Simulation summary

compound	system	method	work function [eV]
CaMgAuIn	slab cut parallel to the (110) plane, roughly 12 angstroms thick, using the ordered phase's crystallographic axes	optB88-vdW	4.12